Relaxed structures from a DFT study of these cases:
- an Al vacancy with added 2 H near the interface of amorphous Al2O3 on amorphous InGaZnO4
- an Al vacancy near the interface of amorphous Al2O3 on amorphous InGaZnO4

They can include metastable forms and reference structures, such as a clean host or a free molecule. Learned potentials proposed many of the starting structures, and made any amorphous part.

A periodic cell (Al51Ga20H2In20O158Zn20, charge -1), relaxed in r2SCAN:
271
Lattice="11 0 0 0 11 0 0 0 25.6374" pbc="T T T"
O 7.572 9.485 0.226
Ga 8.286 3.754 0.307
O 0.274 9.937 0.26
In 2.562 3.961 0.481
Zn 6.908 0.247 0.658
Zn 3.544 0.548 0.68
O 5.72 7.192 0.664
Ga 5.692 5.306 1.069
O 8.969 5.329 1.079
In 10.946 6.154 1.143
In 3.584 7.521 1.066
O 1.391 7.73 1.123
In 9.41 9.105 1.062
O 5.854 3.231 1.171
O 3.836 5.395 1.303
O 3.079 2.216 1.623
O 9.063 2.664 1.604
Zn 10.965 2.91 1.63
O 3.357 9.807 1.574
O 0.397 0.993 1.751
Zn 1.483 9.648 1.841
O 0.923 4.48 2.158
O 5.813 0.288 2.325
O 9.657 7.535 2.519
O 8.821 10.584 2.512
Ga 5.818 2.111 2.567
O 6.403 5.547 2.856
Zn 8.453 5.806 2.944
Ga 10.395 0.306 3.122
O 4.33 7.702 3.07
Ga 2.851 2.022 3.418
Zn 8.864 2.851 3.515
O 0.421 9.723 3.489
In 4.308 9.883 3.464
O 1.09 6.718 3.676
O 7.168 2.069 3.827
O 4.605 2.675 3.875
Ga 1.341 4.872 3.947
Ga 10.761 7.965 3.947
Zn 5.001 4.691 3.966
O 2.912 0.348 4.116
O 9.358 4.539 4.234
In 7.438 10.922 4.19
O 1.631 3 4.331
Zn 2.913 7.109 4.259
In 6.063 7.33 4.286
O 6.067 9.397 4.434
O 10.104 1.457 4.525
O 3.21 5.172 4.536
O 7.955 6.899 4.99
Zn 1.627 10.166 5.025
O 2.996 8.831 5.096
Ga 5.71 2.409 5.498
O 6.171 4.218 5.523
Zn 0.109 2.933 5.628
O 8.807 10.099 5.576
O 10.681 8.104 5.736
O 0.842 4.899 5.861
In 8.294 4.99 5.945
O 6.596 0.895 5.962
O 5.039 6.801 6.077
In 2.78 4.035 6.346
In 9.828 0.532 6.649
O 4.121 2.32 6.552
In 8.732 8.24 6.634
Zn 0.311 6.529 6.725
O 0.878 10.719 6.722
In 3.893 8.29 6.917
O 9.707 2.649 7.035
Zn 2.721 0.9 7.081
O 1.482 2.531 7.144
Zn 5.636 5.365 7.325
O 9.429 6.257 7.348
O 4.13 10.384 7.305
O 1.769 7.665 7.576
O 7.006 8.778 7.717
In 6.364 10.811 7.68
O 7.435 4.431 7.77
Ga 0.815 9.263 7.902
O 3.964 4.496 8.019
O 8.425 0.41 8.262
In 8.055 2.562 8.504
Ga 4.37 2.692 8.517
O 10.11 8.921 8.519
O 6.046 1.908 8.615
In 0.215 3.063 8.75
Zn 8.528 5.541 8.991
O 4.181 8.293 9.014
O 3.299 1.164 9.069
O 5.907 6.073 9.198
Ga 3.861 10.181 9.233
O 10.964 1.047 9.252
O 1.933 9.744 9.365
Zn 2.239 7.573 9.55
In 6.324 8.117 9.573
O 9.431 3.849 9.656
O 5.685 10.414 9.74
Zn 1.625 0.558 10.037
O 1.608 3.909 10.028
Ga 9.96 7.904 10.145
In 9.395 0.089 10.202
Ga 4.648 5.27 10.239
O 8.307 7.034 10.207
O 0.458 6.883 10.306
O 4.502 3.401 10.357
Zn 6.045 1.275 10.51
O 7.994 1.655 10.594
O 3.167 6.377 10.736
Ga 2.867 3.053 11.163
O 9.737 9.341 11.279
O 2.224 1.421 11.632
In 1.177 5.352 11.575
In 9.005 3.077 11.692
O 6.006 8.335 11.672
O 3.518 9.369 11.735
Zn 7.309 6.353 11.944
Ga 4.317 7.479 11.885
O 5.356 5.811 11.953
O 10.31 0.661 12.191
O 5.268 1.028 12.21
O 10.926 3.36 12.329
Zn 5.304 10.109 12.311
O 2.715 4.206 12.579
O 8.106 4.695 12.566
Ga 0.843 1.51 12.807
Ga 10.574 9.886 12.925
O 0.69 8.336 13.204
Ga 2.436 9.118 13.218
Zn 4.311 4.857 13.426
O 8.098 7.511 13.367
O 0.305 5.594 13.481
O 3.411 7.408 13.456
Ga 5.907 1.9 13.646
O 7.801 2.13 13.652
O 1.322 10.738 13.7
O 5.779 3.691 13.846
H 8.767 7.132 13.986
Al 7.607 4.027 14.148
Al 10.95 3.962 14.106
O 6.235 10.132 14.149
O 0.646 2.292 14.416
Al 0.488 7.037 14.448
Ga 6.999 8.496 14.413
O 9.514 10.184 14.417
O 9.343 3.663 14.881
In 9.246 1.245 14.953
O 2.988 9.276 15.057
O 4.022 5.676 15.316
O 10.05 7.388 15.326
Al 3.554 7.516 15.289
O 5.269 1.454 15.378
O 5.654 7.566 15.382
O 7.217 5.139 15.45
O 1.852 6.744 15.508
Al 1.746 10.456 15.49
O 2.965 3.37 15.782
Al 9.705 9.022 15.785
Al 6.13 10.946 15.755
O 0.594 4.255 15.925
Al 2.349 5.056 15.999
Al 5.654 5.755 15.993
Al 1.336 2.49 16.1
O 7.943 8.744 16.077
O 7.744 0.489 16.263
O 2.138 0.94 16.266
O 0.314 9.722 16.322
Al 4.51 2.777 16.43
O 10.489 1.906 16.633
Al 9.79 3.624 16.704
H 9.237 6.032 16.67
O 5.457 9.753 16.868
O 5.505 4.146 16.981
Al 6.538 8.243 17.024
O 8.059 2.961 17.241
O 9.085 5.253 17.239
O 3.773 7.667 17.246
Al 7.255 4.552 17.369
O 6.555 6.458 17.492
Al 7.831 1.312 17.829
O 2.352 5.247 17.774
Al 4.078 9.294 17.839
O 2.628 10.155 17.766
O 4.199 1.856 17.899
O 1.516 2.598 18.039
Al 0.852 9.607 18.042
Al 2.551 1.009 18.134
Al 2.609 6.879 18.337
O 10.334 3.587 18.522
O 1.254 7.958 18.521
Al 10.834 1.828 18.631
O 6.438 0.602 18.66
Al 1.135 4.302 18.724
O 10.132 9.155 18.671
O 0.785 0.236 18.821
O 9.239 0.922 18.819
O 6.824 8.558 18.765
O 7.468 4.792 19.246
O 0.153 5.762 19.171
Al 7.204 6.793 19.183
Al 9.422 5.073 19.266
O 8.935 6.857 19.403
Al 10.639 7.501 19.354
Al 5.04 1.539 19.461
O 4.529 9.339 19.619
Al 9.421 10.394 19.694
Al 6.351 10.016 19.788
O 3.25 0.902 19.914
O 3.429 6.74 19.903
O 1.972 4.184 20.342
O 0.434 1.958 20.44
O 5.954 2.814 20.445
O 5.936 6.413 20.377
O 7.935 10.277 20.557
Al 0.951 0.234 20.708
Al 6.165 4.634 20.725
Al 4.821 7.78 20.727
O 5.495 0.371 20.876
O 2.024 9.767 20.862
Al 3.715 10.479 20.942
O 9.703 4.682 20.984
Al 2.951 5.485 21.048
O 0.03 7.569 21.087
O 10.397 10.46 21.117
Al 1.324 2.99 21.489
O 6.168 8.802 21.474
O 4.382 4.608 21.645
Al 6.562 1.661 21.804
Al 0.011 5.801 21.768
Al 1.623 8.196 21.79
O 3.588 8.23 22.001
O 1.787 6.294 22.098
Al 7.563 9.632 22.15
O 8.23 2.332 22.253
O 7.159 4.855 22.289
Al 8.821 4.168 22.408
O 0.992 0.518 22.534
O 2.712 2.462 22.521
O 0.461 3.992 22.622
O 3.838 10.912 22.77
Al 4.149 3.4 22.914
Al 10.594 10.279 22.88
O 6.953 0.114 23.019
O 9.04 9.099 23
O 5.599 2.408 23.127
O 9.794 5.943 23.111
Al 2.464 0.866 23.317
O 0.764 8.911 23.3
O 5.013 6.451 23.64
Al 4.137 7.922 23.628
Al 6.566 5.767 23.694
Al 5.323 10.831 23.741
Al 9.279 7.476 23.753
Al 8.68 1.715 23.869
O 9.985 0.543 24.203
O 9.301 3.538 24.192
O 7.575 7.171 24.18
Al 0.089 3.963 24.305
O 5.352 9.13 24.262
O 4.063 3.505 24.686
O 2.822 8.061 24.76
O 2.134 0.551 24.978
Al 5.704 2.656 25.015
Al 1.04 8.423 25.02
O 6.692 4.612 25.085
O 5.176 0.823 25.221
O 7.488 1.954 25.18
O 0.994 5.169 25.197
O 10.26 7.689 25.229
Al 6.56 8.223 25.197
O 0.568 2.603 25.337
Al 0.432 0.768 25.515

A periodic cell (Al51Ga20H2In20O158Zn20, charge -1), relaxed in r2SCAN:
271
Lattice="11 0 0 0 11 0 0 0 25.6374" pbc="T T T"
O 7.593 9.483 0.233
Ga 8.313 3.759 0.322
O 0.291 9.934 0.277
In 2.585 3.964 0.49
Zn 6.934 0.242 0.679
Zn 3.563 0.547 0.698
O 5.752 7.192 0.682
Ga 5.716 5.306 1.085
O 8.995 5.332 1.094
In 10.969 6.153 1.139
In 3.611 7.522 1.074
O 1.413 7.728 1.133
In 9.431 9.098 1.062
O 5.875 3.229 1.188
O 3.86 5.397 1.318
O 3.099 2.217 1.635
O 9.091 2.667 1.616
Zn 10.991 2.916 1.627
O 3.377 9.806 1.59
O 0.418 1 1.758
Zn 1.503 9.642 1.854
O 0.949 4.485 2.162
O 5.838 0.285 2.345
O 9.679 7.537 2.525
O 8.838 10.584 2.515
Ga 5.84 2.109 2.583
O 6.426 5.545 2.871
Zn 8.479 5.81 2.957
Ga 10.412 0.309 3.123
O 4.351 7.702 3.082
Ga 2.87 2.023 3.429
Zn 8.888 2.853 3.525
O 0.439 9.726 3.498
In 4.327 9.883 3.481
O 1.109 6.719 3.689
O 7.192 2.071 3.84
O 4.624 2.674 3.888
Zn 5.02 4.69 3.976
Ga 1.361 4.874 3.954
Ga 10.779 7.967 3.954
O 2.932 0.351 4.131
O 9.382 4.539 4.248
In 7.456 10.921 4.197
O 1.647 3.003 4.338
Zn 2.932 7.109 4.267
In 6.083 7.329 4.296
O 10.125 1.455 4.533
O 3.23 5.173 4.547
O 6.086 9.395 4.452
O 7.976 6.899 4.999
Zn 1.643 10.167 5.033
O 3.013 8.832 5.105
Ga 5.729 2.41 5.511
O 6.189 4.218 5.536
Zn 0.126 2.938 5.635
O 8.823 10.099 5.585
O 10.698 8.106 5.745
O 0.862 4.902 5.871
O 6.613 0.895 5.971
In 8.312 4.989 5.956
O 5.059 6.802 6.089
In 2.799 4.038 6.357
O 4.139 2.322 6.564
In 8.749 8.24 6.642
In 9.845 0.534 6.652
Zn 0.329 6.531 6.732
O 0.896 10.72 6.731
In 3.91 8.29 6.925
O 9.725 2.651 7.043
Zn 2.738 0.902 7.086
O 1.5 2.533 7.152
Zn 5.654 5.365 7.337
O 4.149 10.385 7.312
O 9.447 6.258 7.358
O 1.786 7.667 7.585
O 7.026 8.778 7.731
In 6.383 10.81 7.689
O 7.453 4.431 7.781
Ga 0.832 9.265 7.911
O 3.981 4.497 8.033
O 8.443 0.411 8.267
In 8.072 2.561 8.512
Ga 4.387 2.692 8.528
O 10.127 8.925 8.53
O 6.062 1.908 8.627
In 0.232 3.062 8.758
Zn 8.547 5.54 8.999
O 4.197 8.294 9.023
O 3.315 1.164 9.077
O 5.922 6.074 9.21
Ga 3.878 10.184 9.236
O 10.982 1.046 9.259
O 1.951 9.745 9.375
Zn 2.257 7.577 9.559
In 6.339 8.117 9.586
O 9.449 3.848 9.665
O 5.7 10.414 9.75
Zn 1.641 0.559 10.048
O 1.624 3.906 10.041
In 9.414 0.082 10.204
Ga 4.661 5.268 10.248
O 8.322 7.03 10.218
Ga 9.974 7.901 10.152
O 0.474 6.883 10.311
O 4.516 3.4 10.371
Zn 6.064 1.272 10.522
O 8.013 1.65 10.603
O 3.18 6.376 10.747
Ga 2.881 3.05 11.177
O 9.74 9.334 11.288
O 2.244 1.416 11.645
In 1.198 5.356 11.579
In 9.021 3.074 11.698
O 6.019 8.336 11.685
O 3.531 9.363 11.753
Ga 4.331 7.477 11.898
O 5.369 5.809 11.964
Zn 7.324 6.348 11.952
O 10.334 0.649 12.187
O 5.284 1.028 12.222
O 10.943 3.345 12.338
Zn 5.314 10.11 12.321
O 2.726 4.203 12.595
O 8.118 4.688 12.575
Ga 0.859 1.5 12.816
Ga 10.584 9.88 12.928
O 0.701 8.33 13.207
Ga 2.447 9.111 13.232
Zn 4.322 4.857 13.439
O 8.104 7.504 13.38
O 0.31 5.587 13.478
O 3.423 7.397 13.469
Ga 5.919 1.899 13.661
O 7.813 2.127 13.666
O 1.336 10.729 13.713
O 5.791 3.691 13.861
H 8.776 7.133 13.999
Al 10.967 3.951 14.106
Al 7.621 4.022 14.158
O 6.244 10.13 14.164
O 0.651 2.272 14.429
Al 0.494 7.029 14.448
Ga 7 8.491 14.419
O 9.528 10.188 14.422
O 9.359 3.659 14.886
In 9.263 1.249 14.967
O 2.994 9.265 15.072
O 4.027 5.668 15.341
O 10.056 7.385 15.324
Al 3.558 7.506 15.301
O 5.282 1.451 15.394
O 5.663 7.558 15.394
O 7.234 5.131 15.467
O 1.855 6.735 15.511
Al 1.752 10.446 15.503
O 2.975 3.365 15.808
Al 9.713 9.02 15.783
Al 6.147 10.943 15.771
O 0.606 4.248 15.914
Al 2.346 5.049 16.014
Al 5.665 5.748 16.005
Al 1.351 2.48 16.114
O 7.952 8.744 16.081
O 7.76 0.493 16.278
O 2.15 0.927 16.282
O 0.317 9.714 16.337
Al 4.522 2.769 16.45
O 10.508 1.912 16.652
Al 9.822 3.638 16.704
H 9.259 6.045 16.674
O 5.47 9.747 16.883
O 5.521 4.138 16.996
Al 6.555 8.24 17.035
O 9.125 5.266 17.249
O 8.092 2.97 17.255
O 3.771 7.66 17.258
Al 7.274 4.552 17.374
O 6.569 6.456 17.5
Al 7.847 1.321 17.843
O 2.294 5.257 17.791
O 2.629 10.132 17.788
O 4.21 1.842 17.916
Al 4.089 9.286 17.851
O 1.537 2.59 18.052
Al 0.85 9.595 18.058
Al 2.56 0.995 18.15
Al 2.612 6.877 18.355
O 10.38 3.621 18.522
O 1.222 7.918 18.514
Al 10.854 1.834 18.636
O 6.456 0.605 18.672
O 10.137 9.165 18.705
O 0.794 0.232 18.827
O 9.254 0.943 18.838
Al 1.168 4.276 18.799
O 6.849 8.552 18.777
O 7.478 4.79 19.245
Al 7.222 6.784 19.189
Al 9.42 5.044 19.3
O 8.965 6.834 19.393
Al 10.64 7.519 19.406
Al 5.053 1.534 19.48
O 0.211 5.729 19.46
O 4.547 9.331 19.628
Al 9.436 10.417 19.716
Al 6.369 10.011 19.802
O 3.254 0.89 19.932
O 3.46 6.727 19.9
O 0.463 1.968 20.436
O 2.078 4.12 20.357
O 5.963 6.41 20.392
O 5.966 2.81 20.466
O 7.949 10.283 20.572
Al 0.976 0.24 20.712
Al 4.842 7.774 20.737
Al 6.178 4.63 20.751
O 5.506 0.364 20.887
O 2.034 9.757 20.867
O 9.64 4.611 20.994
Al 3.729 10.466 20.958
Al 2.978 5.479 21.057
O 10.996 7.644 21.132
O 10.411 10.495 21.136
Al 1.371 2.962 21.51
O 6.188 8.798 21.481
Al 0.001 5.791 21.646
O 4.412 4.622 21.679
Al 6.579 1.651 21.826
Al 1.62 8.197 21.806
O 1.774 6.301 22.044
O 3.606 8.22 22.008
Al 7.582 9.629 22.163
O 8.238 2.322 22.286
O 7.157 4.845 22.319
Al 8.819 4.163 22.447
O 1.023 0.536 22.536
O 2.752 2.454 22.555
O 0.486 3.983 22.6
O 3.858 10.895 22.787
Al 4.18 3.403 22.939
Al 10.616 10.288 22.891
O 6.964 0.104 23.031
O 9.063 9.102 23.01
O 5.618 2.396 23.15
O 9.813 5.934 23.062
Al 2.492 0.857 23.335
O 0.796 8.936 23.32
Al 4.157 7.927 23.638
Al 6.582 5.769 23.718
O 5.032 6.458 23.673
Al 9.314 7.463 23.733
Al 5.342 10.827 23.762
Al 8.706 1.715 23.892
O 10.013 0.544 24.218
O 9.328 3.541 24.21
O 7.607 7.167 24.184
Al 0.125 3.969 24.286
O 5.374 9.126 24.277
O 4.096 3.512 24.708
O 2.842 8.062 24.771
O 2.155 0.539 24.993
Al 5.728 2.649 25.036
Al 1.061 8.426 25.032
O 6.72 4.614 25.108
O 5.197 0.818 25.242
O 7.512 1.949 25.201
O 1.023 5.17 25.194
O 10.288 7.679 25.22
Al 6.587 8.216 25.203
O 0.597 2.607 25.334
Al 0.454 0.77 25.527

A periodic cell (Al51Ga20H2In20O158Zn20, charge +2, net moment 1 μB), relaxed in r2SCAN:
271
Lattice="11 0 0 0 11 0 0 0 25.6374" pbc="T T T"
Ga 8.294 3.767 0.059
O 7.629 9.428 0.202
O 0.342 10.002 0.256
In 2.608 3.989 0.448
O 5.776 7.196 0.601
Zn 3.488 0.596 0.712
Zn 6.648 10.871 0.878
In 3.67 7.569 1.047
Ga 5.729 5.316 1.086
O 9.067 5.261 1.109
O 1.501 7.801 1.129
In 9.479 9.161 1.086
O 5.856 3.211 1.18
In 0.094 6.224 1.227
O 3.881 5.426 1.285
Zn 0.029 3.02 1.51
O 3.03 2.256 1.644
O 9.074 3.074 1.624
O 3.402 9.861 1.604
O 0.216 1.102 1.664
Zn 1.525 9.693 1.844
O 0.958 4.524 2.204
O 5.752 0.302 2.481
O 9.687 7.539 2.528
O 8.792 10.599 2.53
Ga 5.889 2.143 2.605
O 6.446 5.583 2.857
Zn 8.477 5.86 2.985
Ga 10.376 0.352 3.108
O 4.373 7.746 3.079
Ga 2.895 2.08 3.455
O 0.416 9.775 3.465
In 4.29 9.916 3.545
Zn 8.931 2.91 3.595
O 1.101 6.759 3.662
O 7.274 2.054 3.794
O 4.661 2.708 3.898
Zn 5.03 4.736 3.982
Ga 1.37 4.91 3.986
Ga 10.772 8.004 3.969
O 2.9 0.403 4.155
Zn 2.926 7.158 4.244
O 9.386 4.615 4.264
In 6.081 7.375 4.321
In 7.44 10.945 4.265
O 1.688 3.053 4.387
O 10.136 1.501 4.518
O 6.054 9.437 4.538
O 3.245 5.233 4.566
O 7.975 6.959 5.021
Zn 1.603 10.21 5.024
O 2.986 8.868 5.126
O 6.21 4.254 5.522
Ga 5.715 2.462 5.558
O 8.821 10.133 5.624
Zn 0.154 2.945 5.658
O 10.711 8.158 5.758
O 0.863 4.94 5.89
O 6.658 0.986 6.025
In 8.298 5.042 5.966
O 5.09 6.844 6.131
In 2.801 4.097 6.384
O 4.128 2.369 6.583
In 9.825 0.565 6.69
Zn 0.32 6.564 6.735
In 8.734 8.284 6.673
O 0.892 10.776 6.741
In 3.927 8.325 6.94
Zn 2.742 0.942 7.066
O 9.729 2.662 7.054
O 1.504 2.565 7.171
O 4.202 10.422 7.323
Zn 5.659 5.418 7.378
O 9.434 6.309 7.377
O 1.812 7.673 7.591
O 7.43 4.47 7.79
O 7.04 8.854 7.84
In 6.389 10.873 7.75
Ga 0.853 9.272 7.853
O 4.003 4.54 8.061
O 8.442 0.448 8.339
In 8.056 2.6 8.511
O 10.144 8.947 8.47
Ga 4.359 2.732 8.555
O 6.036 1.927 8.654
In 0.259 3.106 8.77
Zn 8.519 5.58 8.998
O 3.291 1.192 9.076
O 4.211 8.347 9.068
Ga 3.868 10.245 9.218
O 5.939 6.118 9.278
O 1.954 9.771 9.327
O 10.906 1.149 9.445
O 9.467 3.905 9.62
Zn 2.264 7.615 9.573
In 6.308 8.162 9.669
O 5.628 10.472 9.939
Zn 1.607 0.556 10.008
O 1.713 3.916 10.004
Ga 9.99 7.942 10.043
O 8.325 7.091 10.225
In 9.324 0.191 10.335
Ga 4.67 5.278 10.29
O 4.507 3.408 10.415
O 0.485 6.955 10.369
Zn 5.989 1.448 10.6
O 7.941 1.757 10.637
O 3.186 6.388 10.759
Ga 2.844 3.001 11.237
O 9.768 9.391 11.233
O 2.159 1.355 11.644
In 9.226 3.062 11.608
In 1.194 5.336 11.559
O 3.378 9.303 11.822
Zn 7.514 6.294 11.937
O 5.909 8.451 11.93
O 5.429 5.902 11.998
Ga 4.224 7.495 11.95
O 0.088 3.513 12.207
Zn 5.022 10.334 12.241
O 5.062 1.272 12.271
O 10.038 1.001 12.51
O 8.145 4.591 12.508
O 2.778 4.223 12.609
Ga 0.874 1.183 12.922
Ga 9.791 8.932 13.016
O 8.325 7.763 13.177
Ga 2.272 9.071 13.292
Zn 4.316 4.974 13.422
O 0.509 8.235 13.404
O 0.315 5.555 13.526
O 3.272 7.297 13.504
Ga 5.736 2.091 13.726
O 7.585 2.061 13.722
Ga 6.7 8.409 13.728
O 1.474 10.688 13.858
Al 7.754 3.849 14.046
Al 0.107 3.863 13.998
O 6.166 10.136 14.037
O 5.868 3.938 14.106
O 0.916 2.309 14.332
Al 0.512 6.889 14.548
O 9.569 9.997 14.504
In 9.24 1.092 14.621
O 9.454 3.401 14.682
O 3.041 9.174 15.11
O 6.051 7.412 15.209
Al 3.454 7.434 15.341
O 5.184 1.436 15.403
O 4.077 5.693 15.397
O 7.608 5.021 15.465
O 1.832 6.667 15.632
O 10.133 7.287 15.619
Al 1.877 10.405 15.604
Al 6.034 10.893 15.62
O 2.989 3.354 15.852
O 0.574 4.202 15.893
Al 5.781 5.617 15.893
H 9.517 6.594 15.942
Al 9.893 9.021 15.963
Al 1.359 2.429 16.077
Al 2.34 4.987 16.068
O 7.706 0.329 16.169
O 2.218 0.915 16.349
O 0.47 9.625 16.427
H 7.981 9.923 16.417
Al 4.48 2.706 16.504
Al 9.78 3.494 16.531
O 8.672 5.132 16.51
O 8.204 8.915 16.485
O 10.527 1.818 16.554
O 5.526 9.624 16.748
O 5.593 4.046 16.906
Al 6.629 8.129 16.902
O 8.049 2.792 17.18
O 3.845 7.601 17.237
O 6.597 6.326 17.411
Al 7.217 4.292 17.561
Al 7.822 1.15 17.762
O 2.308 5.207 17.833
Al 4.189 9.225 17.824
O 2.711 10.069 17.8
O 4.195 1.838 17.994
O 1.484 2.569 18.046
Al 2.562 0.948 18.196
Al 0.974 9.503 18.166
O 10.25 3.691 18.36
Al 2.733 6.807 18.374
Al 10.831 1.785 18.528
O 6.432 0.479 18.64
O 1.296 7.782 18.561
O 9.263 0.826 18.735
O 6.825 8.419 18.712
O 10.234 9.069 18.73
O 0.831 0.207 18.811
Al 1.213 4.209 18.833
O 9.055 6.627 19.09
Al 7.267 6.694 19.087
O 7.55 4.639 19.27
Al 10.69 7.389 19.387
Al 5.029 1.398 19.515
Al 9.453 4.896 19.492
O 4.6 9.259 19.599
O 0.244 5.553 19.661
Al 9.48 10.337 19.685
Al 6.401 9.891 19.788
O 3.604 6.635 19.897
O 3.28 0.749 19.978
O 2.214 4.035 20.326
O 0.433 2.006 20.381
O 5.942 2.741 20.436
O 6.072 6.31 20.356
O 7.992 10.176 20.525
Al 0.973 0.252 20.689
Al 4.941 7.69 20.717
Al 6.128 4.558 20.797
O 1.942 9.682 20.79
O 5.582 0.26 20.919
Al 3.683 10.238 21.014
Al 3.041 5.419 21.055
O 10.936 7.577 21.118
O 10.407 10.516 21.118
O 9.536 4.651 21.203
O 6.286 8.694 21.435
Al 1.415 2.938 21.486
Al 6.538 1.584 21.738
O 4.457 4.553 21.713
Al 0.104 5.75 21.714
Al 1.548 8.177 21.772
O 3.701 8.384 21.907
O 1.891 6.369 21.974
Al 7.657 9.518 22.131
O 8.199 2.131 22.247
Al 8.658 3.854 22.442
O 7.082 4.681 22.353
O 1.04 0.518 22.498
O 2.779 2.403 22.512
O 0.636 4.066 22.532
O 3.851 10.854 22.812
Al 4.21 3.295 22.934
Al 10.641 10.267 22.865
O 9.129 9.052 22.992
O 7.107 0.012 23.109
O 5.572 2.15 23.141
Al 2.495 0.846 23.321
O 10.308 6.047 23.3
O 0.806 8.918 23.305
O 5.101 6.566 23.498
Al 4.194 8.024 23.567
Al 6.59 5.763 23.677
Al 5.365 10.884 23.747
Al 8.398 1.209 23.797
Al 9.456 7.46 23.79
O 9.292 3.803 24.103
O 7.708 7.106 24.118
O 9.963 0.467 24.161
Al 0.061 4.298 24.179
O 5.459 9.161 24.215
O 4.149 3.454 24.687
O 2.9 8.133 24.728
O 2.119 0.667 24.984
Al 1.113 8.473 25.037
O 7.532 2.025 25.11
Al 5.726 2.565 25.093
O 6.691 4.678 25.112
Al 6.645 8.17 25.104
O 0.463 2.74 25.216
O 1.117 5.254 25.247
O 5.231 0.75 25.32
O 10.312 7.737 25.332
Al 0.386 0.88 25.45
